Simulation summary

Task: estimate the PBEsol on HSE06 geometries result for Zr at an interstitial site (Zr_{i}) in Si (charge 0, spin 1, about C3v symmetry, nucleus: Si with 4 Si at 2.35 to 2.36 Å, 5.96 Å from the atom with the most spin, mean of 6 alike) (remark: the ground state is unsure; not fully relaxed).
Answer: net spin within the atom's Voronoi cell 0.010 electrons